First-principles data

lanthanum and gadolinium co-doped monoclinic HfO2 (P21/c) on 6.25% and 6.25% of cation sites respectively, with 3.12% of O sites vacant for charge compensation, unstressed, disorder represented by a single Hf28La2Gd2O62 quasirandom cell | DFT (LDA) (remark: not checked against measurements) | shortest edge length of the pseudo-cubic unit cell: 5.093 angstrom | b_pc (a_pc ≤ b_pc ≤ c_pc): 5.185 angstrom | long-axis lattice parameter of the pseudocubic cell: 5.244 angstrom
zinc-blende ZnTe, P dopant on a Zn site (P_Zn) | r²SCAN+rVV10 (remark: this charge state isn't settled) | r_min(P–Te), charge state q = -1: 2.62 angstrom | P displacement from the ideal lattice site, charge state -1: 1.48 angstrom
otherwise clean GaAs(001)-β2(2×4), reaction Ga(CH3)2* → GaCH3* + CH3* (decomposition of an adsorbed fragment; the group's CH3 moves to a surface Ga atom that is two bonds from its site, and its Ga atom bonds to a surface As atom that is bonded to its site) at a threefold atom at the trench's edge and the dimer atom that it bears (Ga-CH3 and As-Ga(CH3)2), 2.55 nm² cell | HSE06-D3(BJ)//r²SCAN+rVV10 (remark: not checked against measurements; the surface rearranged as it relaxed) | reaction energy ΔE: 0.36 eV | reaction energy to the product, at the best site found: -0.26 eV
amorphous multicomponent oxide with In, Ga and Zn cations in a mole ratio of 2:1:1, O atom (bonded to 3 In; 3.86 Å from the defect) at interstitial H (charge -1; as a hydroxyl; nearest metals Zn at 2.4 Å, Zn at 2.5 Å, In at 2.6 Å, In at 2.8 Å and In at 3.0 Å) | DFT-r2SCAN (remark: such values missed their lab check; a learned potential made the glass; metals trap two of the electrons, and in HSE06 such forms are almost never as stable as charge +1) | ¹⁷O quadrupolar coupling constant C_Q: 4.53 MHz | EFG asymmetry parameter η: 0.41
Na/Ga co-substituted wurtzite ZnO with cation-site fractions of 4.17% Na and 4.17% Ga, σ = 0, monodomain, single SQS configuration, Zn44Na2Ga2O48 | r²SCAN+rVV10 (remark: not checked against measurements) | e33: 1.31 C m⁻² | e31: -0.64 C m⁻² | e15: -0.51 C m⁻² | clamped-film piezoelectric coefficient e31,f: -1.34 C m⁻²
gaseous TiF4(AsH3), name: (arsine)tetrafluorotitanium | binary-encounter-Bethe (BEB) theory on Hartree-Fock orbitals with an ωB97M-V threshold (remark: not checked against measurements; Hartree-Fock's electronic state may differ from DFT's) | maximum total EI cross section: 10.5 Å² | electron energy at the ionization cross section maximum: 98 eV
Al(CH3CH(CH2)CH3)F* → Al(CH3CH(CH2)CH3)* + F* on the Al/Co-terminated CoAl(110) surface | rev-vdW-DF2 | d(Al–F) at the transition state for the bond being cleaved: 2.72 angstrom | imaginary frequency of the transition state (magnitude, rigid slab): 119 1/cm | q_ads(TS), net Bader charge: 0.08 e | E_ZPE(TS) − E_ZPE(IS): -0.01 eV
amorphous Si3N4 with 4.3 NH2 and 4.3 NH per nm², carrying the product of Ru(tmm)(CO)3 → Ru(tmm)(CO)2* + CO, reaction Ru(tmm)(CO)2* + H2 → Ru(tmm)(CO)2(H2) (which leaves the surface), A = 1.16 nm², P = 10 Pa | transition-state theory on rev-vdW-DF2//r²SCAN+rVV10 (remark: not checked against measurements; a higher saddle may lie on the way; its edge-sharing tetrahedra may be unusually reactive; one patch of a glass that a learned potential made; the slab has a lower form) | log10 of the net rate per site in s⁻¹ at 150 °C, ignoring competing reactions: -6.1 | log10 of the net rate per site in s⁻¹ at 250 °C, ignoring competing reactions: -4.1 | log10 of the net rate per site in s⁻¹ at 350 °C, ignoring competing reactions: -2.7 | log10 of the net rate per site in s⁻¹ at 450 °C, ignoring competing reactions: -1.6
tetragonal rutile SnO2, In dopant on a Sn site (In_Sn), -1 charge state, 1 × 10²⁰ defects per cm³, excluding scattering by free carriers, isotropic average | r²SCAN + T-matrix and Boltzmann transport (remark: this method missed its lab check on dopants that give free carriers; the defect's scattering is probably a little low) | lattice thermal conductivity (LTC) at T = 200 K: 72.0 W/m·K | lattice thermal conductivity (LTC) at T = 400 K: 31.5 W/m·K | lattice thermal conductivity (LTC) at T = 600 K: 20.1 W/m·K
NH2 on the bare AlN(10-10) surface, molecularly adsorbed at 1.08 per nm² | r²SCAN+rVV10 | shortest N-Al bond length between adsorbate and surface: 1.99 angstrom | largest Δr(N–H) upon adsorption: -0.011 angstrom
monoclinic ZrO2 (space group P21/c), Ti on Zr's site, charge +2, spin 1, about C1 symmetry, nucleus: O with 3 Zr at 2.04 to 2.16 Å, 2.78 Å from the atom with the most spin | DFT-HSE06 (remark: a lower, rearranged state exists) | oxygen-17 hyperfine interaction tensor eigenvalue closest to zero: 0.08 MHz | intermediate-magnitude principal value of the ¹⁷O hyperfine tensor: 0.19 MHz | largest-magnitude principal value of the ¹⁷O hyperfine tensor: -7.69 MHz | A_iso^core(¹⁷O): 2.12 MHz
amorphous gallium zinc oxide (Ga:Zn = 1:1 in atomic ratio) with interstitial oxygen, at a site where it rests at charge 0 as a peroxide ion, with O bonded to Ga at 1.98 Å, Zn at 2.15 Å, and O bonded to Ga at 1.92 Å, Zn at 1.98 Å, Zn at 2.15 Å | HISS (remark: a learned potential made the glass; not checked against measurements, and a related check on crystals missed; one site in one model) | E_c − ε(0/2-): 1.74 eV | ε(0/2-) − E_v: 2.17 eV
non-crystalline In-Zn oxide of metal composition In:Zn = 1:2, O atom (bonded to 1 In and 3 Zn; 3.14 Å from the defect) at interstitial H (charge +1; as a hydroxyl; nearest metals Zn at 2.3 Å, In at 2.6 Å, In at 2.8 Å, In at 2.9 Å and Zn at 3.2 Å) | DFT-r2SCAN (remark: such values missed their lab check; a learned potential made the glass) | ¹⁷O quadrupolar coupling constant C_Q: 2.55 MHz | EFG asymmetry parameter η: 0.71
amorphous InGaZnO4, O atom (bonded to 1 In, 1 Ga and 1 Zn at 1.81 to 2.08 Å), defect-free, quenched sample 6 | LAK on r²SCAN geometries (remark: such values missed their lab check; a learned potential made the glass) | ¹⁷O quadrupolar coupling constant C_Q: -2.99 MHz
nickel interstitial in hydrogenated SiCN glass, 39 at.% hydrogen, charge state 0, averaged over the lowest-energy site in each cell | r²SCAN+rVV10 on r²SCAN geometries (remark: not checked against measurements; the glass is a bond-switching model) | formation energy in the Ni-rich limit (bulk Ni reference): 1.46 eV | dissolution energy with respect to a free Ni atom: -3.38 eV
the gas-phase ion-pair formation e⁻ + MoClBr3 → MoBr3⁺ + Cl⁻ + e⁻ | ωB97M-V//ωB97X-D3(BJ) (remark: not checked against measurements) | 0 K thermochemical limit for the reaction: 8.59 eV